According to r2SCAN meta-GGA, intermetallic Ti4CrRu3 (space group P4/mmm) has an average volume per atom of 14.4 Å³/atom.

According to r2SCAN meta-GGA, Pd8SnSi2 (space group C2/m) has an ε_2 at 0.5 eV excluding the intraband (Drude) term of 74, an ε_2 at 0.75 eV excluding the intraband (Drude) term of 31, an ε_2 at 1 eV excluding the intraband (Drude) term of 19, an ε_2 at 1.25 eV excluding the intraband (Drude) term of 18, an ε_2 at 1.5 eV excluding the intraband (Drude) term of 18 and an ε_2 at 2 eV excluding the intraband (Drude) term of 17.

According to r2SCAN+rVV10, K2U2NpS6 (potassium uranium neptunium sulfide) (space group C2/m) has a magnetization M of 0.82 μ_B/atom.

At the r2SCAN meta-GGA level, MgAgAs-type ErNiSb (remark: 4f levels left out) shows a convex hull distance ΔE_hull of 0.0 meV atom⁻¹, a ρ of 9.38 g/cm³ and a formation energy E_f calculated with spin–orbit coupling (SOC) of -1.013 eV/atom.